Simulation summary

B2GP-PLYP-D3(BJ)//ωB97X-D3(BJ) gives the NiPr2⁻ + SiH3 fragmentation channel in DEA to gaseous SiH3(NiPr2) (remark: not checked against measurements) a thermochemical threshold energy at 0 K of 2.99 eV.
B2GP-PLYP-D3(BJ)//ωB97X-D3(BJ) gives the gas-phase dissociative electron attachment e⁻ + IrBr2 → IrBr⁻ + Br (remark: not checked against measurements; a ground state's spin is unsure) a thermochemical threshold energy at 0 K of 1.45 eV.
PBE0-D3(BJ)//ωB97X-D3(BJ) gives the gas-phase ion-pair formation e⁻ + PCl2(SMe) → PCl(SMe)⁺ + Cl⁻ + e⁻ (remark: not checked against measurements) a thermochemical threshold energy at 0 K of 7.32 eV.
B2GP-PLYP-D3(BJ)//ωB97X-D3(BJ) gives the gas-phase dissociative electron attachment e⁻ + Si(nPr)(OMe)3 → Si(OMe)3 + nPr⁻ (remark: not checked against measurements) a thermochemical threshold energy at 0 K of 4.05 eV.
PBE0-D3(BJ)//ωB97X-D3(BJ) predicts that the gas-phase dissociative ionization e⁻ + SH(OMe) → SH⁺ + OCH3 + 2 e⁻ (remark: not checked against measurements) has a thermochemical threshold energy at 0 K of 12.75 eV.
r²SCAN-D4//ωB97X-D3(BJ) gives the gas-phase dissociative ionization e⁻ + GeH2(NH2)2 → GeH(NH2)2 + H⁺ + 2 e⁻ (remark: not checked against measurements) a thermochemical threshold energy at 0 K of 16.87 eV.
r²SCAN-D4//ωB97X-D3(BJ) predicts that the gas-phase dissociative electron attachment e⁻ + AlMe2(tBu) → AlMe(tBu)⁻ + CH3 (remark: not checked against measurements) has a thermochemical threshold energy at 0 K of 2.34 eV.
ωB97M-V//ωB97X-D3(BJ) gives the gas-phase dissociative ionization e⁻ + WCl5(NEtMe) → WCl5⁺ + NEtMe + 2 e⁻ (remark: not checked against measurements) a thermochemical threshold energy at 0 K of 10.75 eV.
r²SCAN-D4//ωB97X-D3(BJ) gives the gas-phase dissociative ionization e⁻ + GaMe2Et → GaMeEt + CH3⁺ + 2 e⁻ (remark: not checked against measurements) a thermochemical threshold energy at 0 K of 13.11 eV.
PBE0-D3(BJ)//ωB97X-D3(BJ) gives the gas-phase dissociative ionization e⁻ + GaBr → Ga⁺ + Br + 2 e⁻ (remark: not checked against measurements) a thermochemical threshold energy at 0 K of 10.21 eV.
B2GP-PLYP-D3(BJ)//ωB97X-D3(BJ) predicts that the gas-phase dissociative electron attachment e⁻ + BMe2I → BMe2⁻ + I (remark: not checked against measurements) has a thermochemical threshold energy at 0 K of 3.70 eV.
ωB97M-V//ωB97X-D3(BJ) predicts that the gas-phase electron-impact dissociative ionization e + SiFBr2 → SiBr2⁺ + F + 2e (remark: not checked against measurements) has a thermochemical threshold energy at 0 K of 13.78 eV.